| formula | symmetry | case | functional | result |
|---|---|---|---|---|
| Na₂MnAs | P4/nmm | - | r2SCAN meta-GGA | crystal density 2.97 g/cm^3; signed distance to the hull of all other phases (positive above) 57 meV/atom; cohesion energy 2.54 eV per atom; DOS at E_F 0.15 per eV per atom |
| SnI₃ | R3̄ | - | r²SCAN+rVV10 | enthalpy of formation -0.4 eV per atom |
| KSe | P6̄2m | - | r²SCAN+rVV10 | net magnetic moment μ 0.0 Bohr magnetons per atom |
| orthorhombic antiperovskite Ca₃PN | - | - | r²SCANh | calculated band gap E_g 2.1 eV |
| CoCl₂·2H₂O | Immm | - | r2SCAN meta-GGA | calculated smallest valence-to-conduction band separation at the same k-point 1.49 eV |
| Pt2GaI7 | I41 | compare: mixture | DFT-LDA | volume V calculated within the local density approximation (LDA) 35.43 Å³ per atom; LDA formation energy -0.162 eV per atom |
| KTaF₆ | Cmme | - | DD-r²SCANH with spin-orbit coupling | difference between the lowest direct and fundamental band gaps (E_dir − E_g) in DD-r2SCANH 0.00 eV |
| Ba₄CdZnP₄ | I222 | - | a fit to the RPA's screening (on r²SCAN's bands) | screening wave vector 1.20 Å⁻¹ |
| BaNiH₃ | P6₃/mmc | - | r2SCAN meta-GGA | enthalpy of formation -0.4 eV per atom |
| CsCuHfTe₂S | Cmcm | - | r²SCAN+rVV10 | calculated band gap E_g 0.2 eV |
| OsAlSi | P2₁3 | - | DFT (PBE) | volume 16 Å³ per atom |
| CaReN3 | Cc | - | r2SCAN meta-GGA | net magnetic moment μ 0.0 Bohr magnetons per atom |
| Fe₅(OH)₃F₇ | Cm | - | r²SCAN+U | volume 11 Å³ per atom |
| NaAuO₂ | C2/c | - | HSE06 hybrid DFT | calculated smallest valence-to-conduction band separation at the same k-point 3.78 eV |
| Pb₂CuF₆ | Cmce | - | a test of r²SCAN's magnetic order (no splitting calculated) | average altermagnetic spin splitting (HSE06) 0.000 eV |
| Be₂CrF₆ | C2/c | - | r²SCAN+rVV10 | net magnetic moment μ 0.0 Bohr magnetons per atom |